{"formula": "Co(CO)₂ + Cl⁺ + 2e⁻ channel in the electron ionization of gas-phase CoCl(CO)₂", "xc": "ωB97M-V//ωB97X-D3(BJ)", "remark": "not checked against measurements; unsure, as CCSD(T) disagrees; the double hybrid and the other functionals disagree", "thermodynamic threshold (T = 0 K) [eV]": 16.94}
{"formula": "gas-phase reaction e + CoCl₂(C₂H₄) → C₂H₄⁺ + CoCl₂ + 2e", "xc": "ωB97M-V//ωB97X-D3(BJ)", "remark": "not checked against measurements", "thermodynamic threshold (T = 0 K) [eV]": 10.76}
{"formula": "reaction Mo(N(CH3)2)4* + H* → Mo(N(CH3)2)3* + HN(CH3)2* on Mo(110) precovered with 4.6 H per nm²", "case": "1.75 nm² cell", "xc": "RPBE//rev-vdW-DF2", "ΔE‡ from the separately adsorbed reactants [eV]": 1.47}
{"formula": "low-density a-InGaZnO₄ model with ρ = 5.24 g·cm⁻³", "case": "Zn atom (bonded to 4 O; 2.57 Å from the defect) at interstitial H (charge +1; as a hydroxyl; nearest metals Zn at 2.6 Å, Zn at 2.6 Å, In at 2.8 Å, In at 2.9 Å and Ga at 3.2 Å)", "xc": "LAK on r²SCAN geometries", "remark": "such values missed their lab check; a learned potential made the glass", "⁶⁷Zn NQCC (C_Q) [MHz]": 18.6}
{"formula": "the first transition state in the aqueous cleavage of the Ge-Ge bond of Ge(GeH3)(OH)2-GeH3 (a cluster model of germanium) by two HF", "case": "3 further explicit waters, etchant at 1 mol/L, its parts already together, associative path; at this point: Ge-F forms and 2 H transfers", "xc": "ωB97M-V/SMD//B3LYP-D4", "WBI(Ge–Ge_leaving)": 0.94, "q_IAO(central Ge) [e]": 0.93, "IAO partial charge of the leaving germanium atom [e]": 0.27, "Wiberg bond index (WBI) for the incipient Ge–F bond": 0.24}
{"formula": "Al(N(CH₃)₂)(acac)* → Al(acac)* + N(CH₃)₂* on the Al/Rh-terminated RhAl(110) surface", "case": "acac: acetylacetonate", "xc": "optB88-vdW//rev-vdW-DF2", "remark": "this method puts whole depositions too far uphill", "ΔE_r (each adsorbed species calculated separately) [eV]": 0.65}
{"formula": "amorphous multicomponent oxide with In, Ga and Zn cations in a mole ratio of 1:3:6", "case": "O atom (bonded to 2 Ga and 2 Zn; 3.01 Å from the defect) at an O vacancy holding one H (charge -1; as H on metal; the missing O was bonded to 1 In and 2 Zn; nearest metals Zn at 1.8 Å, In at 2.1 Å, Zn at 2.8 Å, Zn at 2.8 Å and Zn at 3.0 Å)", "xc": "HSE06 on r²SCAN geometries", "remark": "such values missed their lab check; a learned potential made the glass; it may ionize in a larger cell; metals trap two of the electrons, and in HSE06 such forms are almost never as stable as charge +1", "¹⁷O quadrupole coupling C_Q (eQV_zz/h) [MHz]": 2.04}
{"formula": "isolated neutral O–Mo diatomic system", "case": "lowest electronic state found, spin-unrestricted", "xc": "scalar-relativistic r²SCAN", "N↑ − N↓ at 0.15 Å separation": 2, "N↑ − N↓ at 0.2 Å separation": 0.00, "N↑ − N↓ at 0.25 Å separation": 0.00, "N↑ − N↓ at 0.3 Å separation": 0.00, "N↑ − N↓ at 0.35 Å separation": 0.00, "N↑ − N↓ at 0.4 Å separation": 0.00}
{"formula": "amorphous multicomponent oxide with In, Ga and Zn cations in a mole ratio of 2:3:1", "case": "O atom (neighbours Ga at 1.85 Å (which has 5 O), Zn at 2.11 Å (4 O), In at 2.14 Å (4 O), Zn at 2.16 Å (4 O); 3.32 Å from the defect) at an O vacancy (charge +1; the missing O was bonded to 1 In, 1 Ga and 1 Zn; nearest metals In at 1.9 Å, Zn at 2.3 Å, Ga at 2.6 Å, In at 3.0 Å and In at 3.2 Å)", "xc": "HSE06 on r²SCAN geometries", "remark": "a learned potential made the glass; this form is never the stable one in HSE06", "s-projected atomic spin population (PAW sphere) [electrons]": 0.004, "l = 1 projected spin population in the atom's PAW augmentation sphere [electrons]": 0.045}
{"formula": "the aqueous cleavage of the Ge-O bond of GeCl(OH)2-OGeH3 (a cluster model of GeO2) by acid hydrolysis with H3O⁺", "case": "3 further explicit waters, etchant at 1 mol/L, an alternative to the lowest path found, associative path", "xc": "ωB97M-V/SMD//B3LYP-D4", "remark": "this method missed its lab check", "ΔG‡(25 °C, largest rise from reactants or any earlier minimum) [kJ mol⁻¹]": 57.8}
{"formula": "Sn(iPr)(NMe2)3 adsorbed on bare Cu(111)", "case": "coverage 0.67 per nm², reacted: split into SnC7H19N2 (on Cu) and C2H6N (on Cu), 1 Sn-N bond opened", "xc": "rev-vdW-DF2", "remark": "the same calculation in r2SCAN+rVV10 missed its lab check; other products may be lower", "adsorption energy with surface reaction, referenced to the gas-phase molecule (exothermic negative) [eV]": -2.31}
{"formula": "bare Co(0001) slab", "case": "surface Co atom (bonded to 9 Co, and to O and C of the adsorbate; 0.1 Å above the adsorbate-free surface's top heavy atom; one of 2 alike) beside reacted W(CO)6 (split into C5O5W (on Co) and CO (on Co)), coverage 1.19 per nm²", "xc": "PBEsol ΔSCF on r²SCAN+rVV10 geometries", "remark": "its lab check passed, but had no case like this; its calibration, in a metal, may not carry over; other products may be lower; about the mean of a spin-split line", "Co 2p3/2 BE (vs. E_F, one-point calibration to experiment) [eV]": 778.15}
{"formula": "clean TiN(100)", "case": "reaction Ru(dmbd)(CO)3 → Ru(dmbd)(CO)2* + CO* (Ru(dmbd)(CO)3 = tricarbonyl(2,3-dimethylbutadiene)ruthenium) at a full inhibitor layer of acetylacetone (enol) (bound by Hacac → C5H7O2* + ½ H2; 3.4 per nm²), 1.78 nm² cell", "xc": "r²SCAN+rVV10", "remark": "not checked against measurements; from a constrained structure, not a true saddle; its electronic state is in doubt", "reaction barrier from the adsorbed state [eV]": 3.70}
{"formula": "clean Si(001)-(2×1) with a top layer of Sb", "case": "reaction Si (adatom) + Sb (top layer) → Si (top layer) + Sb (adatom) (an adatom's exchange into the top layer), 2.36 nm² cell", "xc": "rev-vdW-DF2//r²SCAN+rVV10", "remark": "not checked against measurements", "ΔE‡ [eV]": 0.61, "reverse barrier height E_b,rev [eV]": 0.87}
{"formula": "Si(100) (2×1) reconstructed surface with every dimer atom capped by one H", "case": "reaction Si-H* + HfCp2Me2 → Si-Me* + HfH(C5H5)2Me (HfCp2Me2 = bis(cyclopentadienyl)dimethylhafnium), 1.18 nm² cell, gas at 10 Pa", "xc": "transition-state theory on ωB97M-V//r²SCAN+rVV10", "remark": "r2SCAN+rVV10 missed its lab check on sticking probabilities; with estimated vibrations", "log10 of the net turnover frequency in s⁻¹ at 150 °C, neglecting competing reactions": -10.3, "log10 of the net turnover frequency in s⁻¹ at 250 °C, neglecting competing reactions": -8.9, "log10 of the net turnover frequency in s⁻¹ at 350 °C, neglecting competing reactions": -7.9, "log10 of the net turnover frequency in s⁻¹ at 450 °C, neglecting competing reactions": -7.1}
{"formula": "single nitrogen atom substituted into the rhodium lattice 2.2 Å beneath the (111) face", "case": "N relaxes off the site", "xc": "rev-vdW-DF2", "vertical offset of N above the highest atoms of the clean substrate [Å]": -0.90, "off-site relaxation distance of nitrogen [Å]": 2.03, "shortest N–Rh distance [Å]": 1.92, "net Bader charge of N [e]": -0.76, "largest host-lattice atomic displacement u_max [Å]": 0.19}
{"formula": "isolated neutral V–Lu diatomic system", "case": "lowest electronic state found, head-on collision, by centre-of-mass energy", "xc": "scalar-relativistic Hartree-Fock", "remark": "not checked against measurements", "minimum internuclear distance at a collision energy of 3000 eV [Å]": 0.443}
{"formula": "diamond (C)", "case": "substitutional Pt impurity (Pt_C), with the pure elements as reservoirs", "xc": "HSE06 hybrid DFT", "remark": "a hybrid suits this metal reservoir poorly; not checked against measurements", "midgap formation energy [eV]": 12.82, "most stable charge state with the Fermi level at midgap [e]": 0.00, "defect formation energy ΔH_D,q (q = +2, E_F = E_V) [eV]": 9.17, "defect formation energy ΔH_D,q (q = +1, E_F = E_V) [eV]": 10.39, "defect formation energy ΔH_D,q (q = 0, E_F = E_V) [eV]": 12.82, "defect formation energy ΔH_D,q (q = -2, E_F = E_V) [eV]": 21.84}
{"formula": "β-Si3N4(0001) with 6.0 NH2 and 6.0 NH per nm²", "case": "etch step (*N)2HfF2 + HF(g) + H2O(g) → (*N)HfF3 + *NH + H2O(g) (HF breaking the Hf-N back bond, with H2O as the proton's relay; once the site has reacted with 1 HF; Hf in place of the reacting Si atom; the site also has a dative bond to *NH; the site also has a dative bond to *NH2), 1.50 nm² cell", "xc": "r²SCAN+rVV10", "slab HOMO energy vs. vacuum before the reaction step [eV]": -4.73, "E_LUMO (slab, before reaction, vs. vacuum) [eV]": -0.75}
{"formula": "amorphous multicomponent oxide with In, Ga and Zn cations in a mole ratio of 3:1:1", "case": "O atom (bonded to 3 In and 1 Zn; 3.32 Å from the defect) at an O vacancy (charge +2; the missing O was bonded to 3 In and 1 Ga; nearest metals Ga at 2.1 Å, In at 2.5 Å, In at 2.5 Å, In at 2.7 Å and In at 3.3 Å)", "xc": "HSE06 on r²SCAN geometries", "remark": "such values missed their lab check; a learned potential made the glass", "¹⁷O quadrupole coupling C_Q (eQV_zz/h) [MHz]": 3.00}
{"formula": "F-substituted monolayer MoS₂ with 5.7 S atoms per nm² replaced", "case": "removal of one surface atom as SF4(g), 1.40 nm² cell", "xc": "rev-vdW-DF2//r²SCAN+rVV10", "remark": "not checked against measurements; a rebuilt layer, which a real surface needn't reach; an upper bound; its electronic state is in doubt", "E_removal (easiest site found, any ligands from the surface) [eV]": 12.35}
{"formula": "rutile TiO₂", "case": "(001) film strained 25% of the way to the lattice of WO2, space group I-4, the ideal rutile cell's axes a ≤ b", "xc": "DFT-LDA", "remark": "the same calculation in PBEsol on the r2SCAN+rVV10 structure missed its lab check; its symmetry isn't settled", "optical dielectric constant ε_opt (E ∥ a)": 7.15, "bb component of the electronic dielectric tensor": 7.15, "high-frequency dielectric constant along c": 8.89}
{"formula": "antipolar orthorhombic (Pbca) Hf0.5Zr0.5O2 with Y on 6.25% of the cation sites and compensating vacancies on 1.56% of the O sites", "case": "clamped to the polar phase's (111) plane at -2% biaxial strain, in its own lowest orientation, one quasi-random Hf15Zr15Y2O63 cell", "xc": "DFT (PBEsol)", "remark": "not checked against measurements", "theoretical energy gap (counting any defect levels) [eV]": 3.4}
{"formula": "a free-standing (001) film of 6 cation layers cut from polar orthorhombic (Pca21) Hf0.5Zr0.5O2", "case": "polar axis c, Hf and Zr in alternate planes, 1×2 cell, with 2 × (OH⁻ added on the positive face and H⁺ added on the negative face), doped with 2 La for Hf and 1 O vacancy per 53 Å² cell, dopants in the outermost cation layer at the polarization's negative face", "xc": "PBEsol on r²SCAN+rVV10 geometries", "remark": "not checked against measurements", "E_sol (from h-La₂O₃, releasing m-HfO₂) [eV per La]": -0.707}